compound; space group; functional; bulk modulus K [GPa]
tetragonal sodium titanium tungsten nitride (Na2TiWN4); I-4, #82; r2SCAN; 75